First-principles data

| crystal | case | method | remark | thermochemical threshold energy at 0 K [eV] |
|---|---|---|---|---|
| gas-phase dissociative ionization e⁻ + BMe2(NC4H8) → BMe(NC4H8)⁺ + CH3 + 2 e⁻ | ligand: pyrrolidino | CCSD(T)//ωB97X-D3(BJ) | not checked against measurements | 9.91 |
| gas-phase dissociative ionization e⁻ + AsH2(hmds) → AsH(hmds)⁺ + H + 2 e⁻ | hmds: bis(trimethylsilyl)amido | ωB97M-V//ωB97X-D3(BJ) | not checked against measurements | 9.47 |
| gas-phase dissociative ionization e⁻ + Cu(acac)(C2Me2) → Cu(acac) + MeC≡CMe⁺ + 2 e⁻ | C2Me2: 2-butyne, acac: acetylacetonato | B2GP-PLYP-D3(BJ)//ωB97X-D3(BJ) | not checked against measurements | 11.11 |
| gas-phase dissociative electron attachment e⁻ + Y(NH2)(NMe2)2 → Y(NMe2)2 + NH2⁻ | - | PBE0-D3(BJ)//ωB97X-D3(BJ) | not checked against measurements | 3.45 |
| the gas-phase dissociative ionization e⁻ + Y(OH)(OiPr)2 → Y(OH)(OiPr) + OiPr⁺ (rearranged) + 2 e⁻ | - | B2GP-PLYP-D3(BJ)//ωB97X-D3(BJ) | not checked against measurements | 10.44 |
| the gas-phase dissociative electron attachment e⁻ + SnH3(OSiMe3) → SnH3⁻ + OSiMe3 | - | CCSD(T)//ωB97X-D3(BJ) | not checked against measurements | 2.30 |
| gas-phase dissociative ionization e⁻ + Zr(OMe)4(NCMe) → Zr(OMe)3(NCMe)⁺ + OCH3 + 2 e⁻ | NCMe: acetonitrile | r²SCAN-D4//ωB97X-D3(BJ) | not checked against measurements | 8.55 |
| gas-phase dissociative ionization e⁻ + CoCp(py) → CoCp + pyridine⁺ + 2 e⁻ | py: pyridine | ωB97M-V//ωB97X-D3(BJ) | not checked against measurements | 10.49 |
| gas-phase dissociative ionization e⁻ + MoO2(NMe2)2 → MoO2(NMe2) + NMe2⁺ (rearranged) + 2 e⁻ | - | B2GP-PLYP-D3(BJ)//ωB97X-D3(BJ) | not checked against measurements | 9.28 |
| gas-phase ion-pair formation e⁻ + Co(acac)(C2H4) → Co(acac)⁻ + C2H4⁺ + e⁻ | acac: acetylacetonato | ωB97M-V//ωB97X-D3(BJ) | not checked against measurements | 11.48 |
| gas-phase ion-pair formation e⁻ + TiF3(NMe2) → TiF3⁻ + NMe2⁺ (rearranged) + e⁻ | - | PBE0-D3(BJ)//ωB97X-D3(BJ) | not checked against measurements | 8.07 |
| gas-phase dissociative ionization e⁻ + SnMe3(NSi2H6) → SnMe2(NSi2H6) + CH3⁺ + 2 e⁻ | - | CCSD(T)//ωB97X-D3(BJ) | not checked against measurements | 12.79 |
| the gas-phase dissociative ionization e⁻ + CoCp(NMe3) → CoCp⁺ + NMe3 + 2 e⁻ | - | ωB97M-V//ωB97X-D3(BJ) | not checked against measurements | 8.10 |
| gas-phase dissociative electron attachment e⁻ + Co(MeCp)(C4H6) → Co(MeCp)⁻ + 1,3-C4H6 | ligand: butadiene | ωB97M-V//ωB97X-D3(BJ) | not checked against measurements | 1.64 |
| gas-phase dissociative electron attachment e⁻ + TeMePh → TeMe⁻ + Ph | - | PBE0-D3(BJ)//ωB97X-D3(BJ) | not checked against measurements | 1.04 |
| the gas-phase dissociative electron attachment e⁻ + RuH(iPr-amd)(CO)2 → Ru(iPr-amd)(CO)2 + H⁻ | iPr-amd: N,N'-diisopropylacetamidinato | ωB97M-V//ωB97X-D3(BJ) | not checked against measurements | 2.04 |
| the gas-phase dissociative ionization e⁻ + ZrH(iPr)3 → Zr(iPr)3 + H⁺ + 2 e⁻ | - | r²SCAN-D4//ωB97X-D3(BJ) | not checked against measurements | 16.78 |
| gas-phase dissociative electron attachment e⁻ + HfCp(NMe2) → HfCp⁻ + NMe2 | - | CCSD(T)//ωB97X-D3(BJ) | not checked against measurements; spin-contaminated | 3.43 |
| gas-phase dissociative ionization e⁻ + NbCl5(NCMe) → NbCl5 + MeCN⁺ + 2 e⁻ | NCMe: acetonitrile | PBE0-D3(BJ)//ωB97X-D3(BJ) | not checked against measurements | 12.53 |
| fragmentation of an isolated NbCl$_{5}$(C$_{2}$H$_{4}$) molecule into NbCl$_{5}$⁻ and C$_{2}$H$_{4}$ upon electron attachment | - | r²SCAN-D4//ωB97X-D3(BJ) | not checked against measurements | -2.73 |
| gas-phase dissociative electron attachment e⁻ + NbCl4(OtBu) → NbCl4 + OtBu⁻ | - | PBE0-D3(BJ)//ωB97X-D3(BJ) | not checked against measurements | 1.68 |
| gas-phase dissociative ionization e⁻ + NiF(iPr-amd) → NiF + iPr-amd⁺ (rearranged) + 2 e⁻ | iPr-amd: N,N'-diisopropylacetamidinato | PBE0-D3(BJ)//ωB97X-D3(BJ) | not checked against measurements | 9.56 |
| gas-phase dissociative ionization e⁻ + VCl3(NHtBu) → VCl2(NHtBu)⁺ + Cl + 2 e⁻ | - | B2GP-PLYP-D3(BJ)//ωB97X-D3(BJ) | not checked against measurements; spin-contaminated | 11.19 |
| the gas-phase dissociative ionization e⁻ + AcOnBu → CH3C(O)OCH2⁺ + nPr + 2 e⁻ | parent molecule: butyl acetate | CCSD(T)//ωB97X-D3(BJ) | - | 10.95 |